Simulation summary

FePdNi (space group I4mm) was studied in PET-OMat-S (machine-learned potential), where its elastic tensor component C44 equals 98.30 GPa, its Poisson's ratio (Hill) equals 0.306, its vL (polycrystal) equals 5.049 km s⁻¹, its polycrystalline transverse sound velocity equals 2.671 km s⁻¹ and its Debye temperature from elastic constants equals 380.6 K.
Within MS0, Ga3Al5Sb8 (space group R3m, rhombohedral) (remark: doubtful: it includes the strain energy of another functional's geometry) is found to have a formation energy of -0.21 eV per atom.
Within vdW-DF3-opt1, substitutional molybdenum on the niobium site (Mo_Nb) in Hf4NbC5 (space group I4/m, tetragonal) (substituted fraction x = 1/4) is found to have a density of states within about 0.4 eV of the Fermi energy of 0.249 states/eV per atom.
Within vdW-DF-C09, Sr5Pb3O8 (space group Imm2, orthorhombic) (remark: doubtful: it includes the strain energy of another functional's geometry) is found to have a formation energy of -2.41 eV per atom.
Within DFT-HSE06, substitutional hafnium on the niobium site (Hf_Nb) (next to 1 As and 5 P) in Nb2AsP (space group Pc, monoclinic) (substituted fraction x = 1/16) (remark: doubtful) is found to have a computed HOMO-LUMO gap of 0.000 eV.
the (0 1 0) ScAgSnS3 surface (space group Cmcm, orthorhombic) (film thickness 13.7 Å) was studied in DFT-HSE06, where its computed Eg^dir equals 2.181 eV.
Within DFT-r2SCAN, substitutional zinc on the gallium site (Zn_Ga) in Nb2GaN (space group P6_3/mmc, hexagonal) (doped with 25% zinc) (remark: doubtful: it relaxed to a cell whose proportions differ from the given one's by over 8%) is found to have a density of states within about 0.4 eV of the Fermi energy of 0.439 states/eV per atom.
A (110) slab of RhNiCuGa (thickness ≈ 8 Å, Ag substituted for the outermost Cu) was studied in DFT-PBEsol, where its WF equals 4.88 eV.
Within LAK, substitutional germanium on the phosphorus site (Ge_P) (site 3 of 3) in InAl3P3As (space group Pmm2, orthorhombic) (substituted fraction x = 1/12) (remark: doubtful: it includes the strain energy of another functional's geometry) is found to have a substitution energy E_sub of 2.74 eV.
HfIrAl2 (space group Cmcm) was studied in DFT-r2SCAN, where its formation energy equals -0.84 eV per atom.
Within DFT-HSE06, the (001) surface of Y4CTe2 (space group C2/m) (7.3 Å film) is found to have a computed energy gap of 0.00 eV.
A neutral oxygen vacancy (V_O) in a sheet of ReOF2 (32-atom supercell, referenced to the pure elements) was studied in DFT-PBEsol, where its defect formation energy equals 4.54 eV.